Al$_{3}$Ba$_{2}$CaSi$_{3}$ in P$\bar{6}$2m, #189 was studied in r²SCAN, where its magnetic moment per atom equals 0.00 μ_B/atom.

Within r²SCAN, OsReO6 in Fm-3m is found to have a magnetic moment per atom of 0.00 μ_B/atom.

Within r²SCAN, PbSiO3 in P212121 is found to have a magnetic moment per atom of 0.00 μ_B/atom.

Within r²SCAN, CaCuF$_{7}$Hg in R$\bar{3}$, #148 is found to have a magnetic moment per atom of 0.00 μ_B/atom.